Compound  System  Functional  Remark  Result
SiCl2CH3* fragmentation step giving CH3* + SiCl2* on an Cu(111) slab  -  harmonic transition-state theory on RPBE//rev-vdW-DF2  -  log10 of the forward rate constant in s⁻¹ (200 °C) -1.6; log10 of the forward rate constant in s⁻¹ (300 °C) 0.8; log10 of the forward rate constant in s⁻¹ (400 °C) 2.6; log10 of the backward rate constant in s⁻¹ (300 °C, per site at unit coverages) 8.9
the reaction Ti(NH3)F* → Ti(NH2)F* + H* on N/Ti-terminated TiN(100)  -  harmonic transition-state theory on RPBE//rev-vdW-DF2  -  log10 of the forward rate constant in s⁻¹ (200 °C) 7.4; log10 of the forward rate constant in s⁻¹ (300 °C) 8.2; log10 of the forward rate constant in s⁻¹ (400 °C) 8.8; log10 of the backward rate constant in s⁻¹ (300 °C, per site at unit coverages) 1.6
loss of one H atom from adsorbed CH3C(O)CCHC(CCH)CH(CH)CH2 to the Ru(10-15) surface, leaving CH3C(O)CCHC(CCH)CH(C)CH2* and H*  -  harmonic transition-state theory on RPBE//rev-vdW-DF2  -  log10 of the forward rate constant in s⁻¹ (200 °C) 11.9; log10 of the forward rate constant in s⁻¹ (300 °C) 12.2; log10 of the forward rate constant in s⁻¹ (400 °C) 12.4; log10 of the backward rate constant in s⁻¹ (300 °C, per site at unit coverages) 10.7
reaction Hacac* → acac* + H* on Ni/Si-terminated NiSi(111)  Hacac: acetylacetone (enol), acac: acetylacetonate  harmonic transition-state theory on rev-vdW-DF2  this method missed its lab check on barriers  log10 of the forward rate constant in s⁻¹ (200 °C) 12.0; log10 of the forward rate constant in s⁻¹ (300 °C) 12.3; log10 of the forward rate constant in s⁻¹ (400 °C) 12.5; log10 of the backward rate constant in s⁻¹ (300 °C, per site at unit coverages) 1.5; log10 of the reaction probability per collision from the gas (300 °C) 0.0
H transfer from adsorbed CH3NH to the Si/Ti-terminated C54-TiSi2(131) surface (unit cell with a < b < c) to give CH2NH* and H*  -  harmonic transition-state theory on optB88-vdW//rev-vdW-DF2  the same calculation in rev-vdW-DF2 missed its lab check on barriers; the barrier may be too low, as DFT didn't follow the whole path  log10 of the forward rate constant in s⁻¹ (200 °C) 2.9; log10 of the forward rate constant in s⁻¹ (300 °C) 4.6; log10 of the forward rate constant in s⁻¹ (400 °C) 5.7; log10 of the backward rate constant in s⁻¹ (300 °C, per site at unit coverages) 6.1
reaction Al(C2H5)2(dmap)* → Al(C2H5)2* + dmap* on Al/Ni-terminated NiAl(110)  dmap: 1-dimethylamino-2-propoxide  harmonic transition-state theory on rev-vdW-DF2  this method missed its lab check on barriers  log10 of the forward rate constant in s⁻¹ (200 °C) 4.7; log10 of the forward rate constant in s⁻¹ (300 °C) 6.2; log10 of the forward rate constant in s⁻¹ (400 °C) 7.3; log10 of the backward rate constant in s⁻¹ (300 °C, per site at unit coverages) 8.4; log10 of the reaction probability per collision from the gas (300 °C) 0.0
dissociation of adsorbed CH3CH2CH2 into CH3CH2CH* and H* on Si-terminated NiSi2(111)  -  harmonic transition-state theory on optB88-vdW//rev-vdW-DF2  the same calculation in rev-vdW-DF2 missed its lab check on barriers  log10 of the forward rate constant in s⁻¹ (200 °C) -5.4; log10 of the forward rate constant in s⁻¹ (300 °C) -2.3; log10 of the forward rate constant in s⁻¹ (400 °C) -0.1; log10 of the backward rate constant in s⁻¹ (300 °C, per site at unit coverages) 6.0
acac ligand loss from Al(acac)Cl* to form AlCl* + acac* on the Al/Co-terminated (110) surface of CoAl  acac: acetylacetonate  harmonic transition-state theory on RPBE//rev-vdW-DF2  the program warned about an electronic state; DFT didn't follow the whole path  log10 of the forward rate constant in s⁻¹ (200 °C) 4.4; log10 of the forward rate constant in s⁻¹ (300 °C) 6.0; log10 of the forward rate constant in s⁻¹ (400 °C) 7.1